Ga2TeSe4 (I4/m)
functional: r2SCAN
electron effective mass: 0.26 m_e

Al1 Ga1 S3 (Cmc21, #36), 2D sheet, number of layers: 1
functional: LDA
electron effective mass: 0.33 m_e

ordered Al0.25In0.5Ga0.25P0.75Sb0.25 (Pm, #6)
functional: vdW-DF3-opt1
electron effective mass: 0.07 m_e

Cd1 Hg1 Mg2 Te6 Zn2 (C2, #5)
functional: AM05
electron effective mass: 0.09 m_e